First-principles data

- tetragonal GaCs$_9$O$_4$ (I4/mcm, #140): r²SCAN+rVV10 mean atomic volume 53.2 Å³ per atom